Simulation summary

Sc6Ge2PTe3 (space group C2/m) was studied in PET-OMAD-S (machine-learned potential), where its lowest optical-branch frequency at the BZ center (negative for an imaginary mode) equals 90.74 cm-1. Within PET-OMAD-S (machine-learned potential), Cs2GeCl4Br2 (space group I4/mmm) is found to have a lowest optical-branch frequency at the BZ center (negative for an imaginary mode) of 41.39 cm-1. Within MACE-MPA-0 (machine-learned potential), In2PdLa3Mg3 (space group P-62m) is found to have a lowest optical-branch frequency at the BZ center (negative for an imaginary mode) of 66.12 cm-1. Ir3Fe2 (space group R-3m) was studied in PBEsol, where its lowest optical-branch frequency at the BZ center (negative for an imaginary mode) equals 63.54 cm-1. Within PET-OMat-S (machine-learned potential), RuMnScSi2 (space group I-4m2) is found to have a lowest optical-branch frequency at the BZ center (negative for an imaginary mode) of 163.5 cm-1. Within SevenNet-l3i5 (machine-learned potential), ZnMoNbTi (space group P4mm) is found to have a lowest optical-branch frequency at the BZ center (negative for an imaginary mode) of 119.0 cm-1. Ti3Ru3Ni2Al2 (space group Amm2) was studied in PET-OMat-S (machine-learned potential), where its lowest optical-branch frequency at the BZ center (negative for an imaginary mode) equals 89.04 cm-1. Within PET-OMat-S (machine-learned potential), CoRu4Ta2Ti3 (space group P4mm) is found to have a lowest optical-branch frequency at the BZ center (negative for an imaginary mode) of 52.54 cm-1. Within r2SCAN, Cu3Ni2Pt (space group Cm) is found to have a lowest optical-branch frequency at the BZ center (negative for an imaginary mode) of 103.3 cm-1. Al2Ni2CoTi (space group Cmmm) was studied in PBEsol, where its lowest optical-branch frequency at the BZ center (negative for an imaginary mode) equals 92.57 cm-1. Within PET-MAD-S 1.6 (machine-learned potential), PdCa3Ba (space group P63/mmc) is found to have a lowest optical-branch frequency at the BZ center (negative for an imaginary mode) of 11.36 cm-1. Within SevenNet-l3i5 (machine-learned potential), IrMnTaTi (space group F-43m) is found to have a lowest optical-branch frequency at the BZ center (negative for an imaginary mode) of 44.54 cm-1. Within PBEsol, Sn4Rh (space group Ccce) is found to have a lowest optical-branch frequency at the BZ center (negative for an imaginary mode) of 53.18 cm-1. Within SevenNet-l3i5 (machine-learned potential), CuNiLa2Ge2 (space group P-6m2) is found to have a lowest optical-branch frequency at the BZ center (negative for an imaginary mode) of 54.91 cm-1. Within CHGNet 0.3.0+D3(BJ) (machine-learned potential), FeRbO6I (space group P312) is found to have a lowest optical-branch frequency at the BZ center (negative for an imaginary mode) of 59.45 cm-1. Zr2Ge (space group P-62m) was studied in PBEsol, where its lowest optical-branch frequency at the BZ center (negative for an imaginary mode) equals 100.4 cm-1. Within PBEsol, Zn2AuPd6 (space group Fmmm) is found to have a lowest optical-branch frequency at the BZ center (negative for an imaginary mode) of 85.30 cm-1. Within SevenNet-0 (machine-learned potential), ZrHf3N3 (space group R3m) is found to have a lowest optical-branch frequency at the BZ center (negative for an imaginary mode) of 53.56 cm-1. La2AlSi (space group P21/m) was studied in PBEsol, where its lowest optical-branch frequency at the BZ center (negative for an imaginary mode) equals 69.88 cm-1. Within PBEsol, NiPt2Cs2Se4 (space group Fmmm) is found to have a lowest optical-branch frequency at the BZ center (negative for an imaginary mode) of 47.34 cm-1. Within PBEsol, Y7Pd2S2 (space group Imm2) is found to have a lowest optical-branch frequency at the BZ center (negative for an imaginary mode) of 61.16 cm-1. CoFe4Zr5 (space group P4/mmm) was studied in MACE-MPA-0 (machine-learned potential), where its lowest optical-branch frequency at the BZ center (negative for an imaginary mode) equals 43.47 cm-1. Within PBEsol, LaZnSi (space group I41md) is found to have a lowest optical-branch frequency at the BZ center (negative for an imaginary mode) of 98.50 cm-1. Within SevenNet-0 (machine-learned potential), TaYGe (space group P4/nmm) is found to have a lowest optical-branch frequency at the BZ center (negative for an imaginary mode) of 81.37 cm-1. Sr2Pd4As3 (space group I-4m2) was studied in PET-OMAD-S (machine-learned potential), where its lowest optical-branch frequency at the BZ center (negative for an imaginary mode) equals 58.56 cm-1. Within PET-OMAD-S+D3(BJ) (machine-learned potential), Ga2InB2P5 (space group R3m) is found to have a lowest optical-branch frequency at the BZ center (negative for an imaginary mode) of 52.16 cm-1. Within PBEsol, Bi2Ti6P (space group P-62m) is found to have a lowest optical-branch frequency at the BZ center (negative for an imaginary mode) of 82.53 cm-1. Ti6CrGa5 (space group Immm) was studied in PBEsol, where its lowest optical-branch frequency at the BZ center (negative for an imaginary mode) equals 109.9 cm-1. Within PBEsol, Rh2ZnSn4 (space group R-3m) is found to have a lowest optical-branch frequency at the BZ center (negative for an imaginary mode) of 58.10 cm-1. Within MACE-MPA-0 (machine-learned potential), Ag4RuY5 (space group P4/mmm) is found to have a lowest optical-branch frequency at the BZ center (negative for an imaginary mode) of 39.57 cm-1. Within PET-OMat-S+D3(BJ) (machine-learned potential), Mo2SSe2Te (space group Cm) is found to have a lowest optical-branch frequency at the BZ center (negative for an imaginary mode) of 101.5 cm-1. Within PET-MAD-S 1.6 (machine-learned potential), BiIn2Au2 (space group Cmc21) is found to have a lowest optical-branch frequency at the BZ center (negative for an imaginary mode) of 30.07 cm-1.